Computed values

| formula | symmetry | case | theory | remark | ionization potential (IP) [eV] |
|---|---|---|---|---|---|
| As3I5In2Zn4 | Pmm2 | (010)-oriented surface | r²SCAN | - | 5.57 |
| BF7S | Pnma | (101)-oriented surface | r2SCAN+rVV10 | - | 8.93 |
| Cd2InAsS2 | Cmc21 | (100) surface | r2SCAN+rVV10 | - | 5.74 |
| chalcopyrite BeSiN2 | I-42d | (110) surface | r2SCAN+rVV10 | - | 6.40 |
| BeO9Si4 | Cccm | (010)-oriented surface | r²SCAN | - | 8.11 |
| K2MnO7V2 | P-421m | (001)-oriented surface | r2SCAN+rVV10 | - | 2.89 |
| M-NbNdO4 | - | (010)-oriented surface | r²SCAN | 4f levels left out | 7.35 |
| Ca4LiNaO2Sb2 | P4/mmm | (100)-oriented surface | r2SCAN+rVV10 | - | 2.31 |